AlCd$_2$LiO$_4$ in I$\bar{4}$2m
functional: r2SCAN
volume per atom: 13.1 Å^3/atom

TiSi3C4 in Amm2
functional: HSE06
theoretical E$_{gap}$: 2.45 eV

half-Heusler PdYSb in F$\bar{4}$3m, -1.2% isotropic strain within the (001) plane
functional: r2SCAN
theoretical E$_{gap}$: 0.26 eV

AlZnAsTe in R3m
functional: LDA
direction-averaged hole mass m$_h$ (harmonic mean): 0.207 m_0

HgCu$_2$GeTe$_2$SSe in Cm, +1.2% uniaxial deformation along [001]
functional: PBEsol
softest optical mode frequency at q = 0 (negative if unstable): 30.92 cm⁻¹

Cu$_4$Zn$_5$ in I4/mmm
functional: HSE06
volume per atom: 13.2 Å^3/atom

PtV in P4/mmm
functional: PBEsol+DMFT
largest paramagnetic-state d-shell local moment at long times: 0.350 μ_B
max. instantaneous d moment: 1.941 μ_B
quasiparticle mass enhancement factor m*/m$_b$: 1.397

Zn$_2$Cd$_2$S$_3$Te in P3m1
functional: r2SCAN
remark: doubtful
c-axis κ$_{lat}$ at 300 K: 2.404 W m-1 K-1

CuSc$_3$O in Pm$\bar{3}$m
functional: HSE06
volume per atom: 16.3 Å^3/atom

Al$_3$Cu$_3$NbTa in P4mm, +1.5% isotropic strain within the (001) plane
functional: r2SCAN
theoretical E$_{gap}$: 0.00 eV

Hf$_3$S$_5$Se in Cm
functional: TASK
direction-averaged hole mass m$_h$ (harmonic mean): 0.885 m_0

NbTa$_3$Hf$_2$C$_6$ in P$\bar{3}$m1
functional: HISS+SOC
near-Fermi-level density of states (DOS, window half-width ≈ 0.4 eV): 0.225 states/eV per atom

Zn$_2$NiCuSr in Cmcm, cell parameters taken from SrNiAuZn$_2$
functional: PBEsol
remark: without LO-TO splitting
ω$_{max}$(Γ): 187 cm⁻¹

MgRhCu2 in I4/mmm
functional: PBEsol
C13: 139.4 GPa
C33: 153.9 GPa
C44: 94.91 GPa
intraband plasma frequency ω$_p$ (isotropic average): 4.935 eV
ω$_p$ (basal plane): 4.774 eV
intraband plasma energy for polarisation parallel to the c axis: 5.241 eV

SnC2N2Se2 in P-1
functional: r2SCAN+rVV10
volume per atom: 21.1 Å^3/atom

Zn$_2$Ag$_4$Si$_2$Se$_3$S$_5$ in P1
functional: PBEsol
K$_0$: 66 GPa